DFT results

Calculations on 2H-molybdenum diselenide (#194) with PBEsol, with HSE06's band energies yield a μ$_w$ (n-type) of 450 cm² V⁻¹ s⁻¹ and an electron mobility along [001] (tetragonal) or [0001] (trigonal or hexagonal) of 170 cm² V⁻¹ s⁻¹.